First-principles data

With HSE06, we obtain for ZrV3C4 (space group R-3m) an electronic DOS in a window of about ±0.4 eV centered on the Fermi energy of 0.362 states/eV per atom.
With HISS, we obtain for a neutral zirconium antisite on the bismuth site (Zr_Bi) in BiZrHf (space group I4mm) (27 atoms per supercell) an electronic DOS in a window of about ±0.4 eV centered on the Fermi energy of 0.578 states/eV per atom.
Calculations on a germanium substitutional on aluminum (Ge_Al) (site 3 of 3) in Al₅Ir₄Nb (space group P4/mmm) (1-in-20 replacement) with HSE06 yield an electronic DOS in a window of about ±0.4 eV centered on the Fermi energy of 0.232 states/eV per atom.
With r2SCAN+D4, we obtain for a neutral bismuth antisite on the strontium site (Bi_Sr) (site 3 of 3) in Bi₃Sr₇O₂ (space group I4/mmm) (24 atoms per supercell) an electronic DOS in a window of about ±0.4 eV centered on the Fermi energy of 0.173 states/eV per atom.